Calculations on ordered Hf0.5Zr0.5N (#187) with PET-MAD-S 1.6 (machine-learned potential) yield a VRH shear modulus G of 172.2 GPa, a VRH-averaged elastic modulus E of 411.2 GPa, an elastic stiffness constant C11 of 462.9 GPa, an elastic stiffness constant C12 of 87.93 GPa, an elastic stiffness constant C13 of 101.2 GPa and an elastic stiffness constant C33 of 514.2 GPa.